Calculated properties

| formula | system | method | remark | result |
|---|---|---|---|---|
| monolayer MoS2 with an adsorbed Sn_3 cluster | best structure from the search, no reaction with the substrate | DFT-PBEsol | the same calculation in r2SCAN+rVV10 missed its lab check; the program warned about an electronic state | binding energy per atom against free atoms (positive if bound) 2.47 eV |
| cluster of 4 Co atoms on Si(111) with each top Si atom bonded to one CH3 | best structure from the search, no reaction with the substrate | r2SCAN+rVV10 | this method missed its lab check; may include a change of the surface itself; an atom lies within the surface; rests on an intact structure that is metastable against reacting with the surface | binding energy per atom against free atoms (positive if bound) 3.03 eV; energy to split into adsorbed clusters of 2 and 2 atoms -1.67 eV |